| Formula | Space group | Method | Width of the hyperbolic frequency range [eV] | Average imaginary part of the interband relative permittivity (800–2500 nm) |
|---|---|---|---|---|
| Sc₃ZrRh₄ | R3̄m | r²SCAN | 0.00 | 27 |
| CaSc₂Ni₃ | P4/mmm | r²SCAN | 0.00 | 24 |
| Hf₃Zr₃In₂ | Pmmm | r²SCAN | 0.00 | 49 |
| CoCu | R3̄m | r²SCAN | 0.00 | 56 |
| BaSrIn | I4mm | r²SCAN | 0.00 | 28 |
| LaScAl2 | P4/mmm | r²SCAN | 0.00 | 31 |
| CaCoNiB₂ | I4̄m2 | r²SCAN | 0.00 | 19 |
| Sr₂Pd₄Zn₃Al | P4̄m2 | r²SCAN | 0.00 | 43 |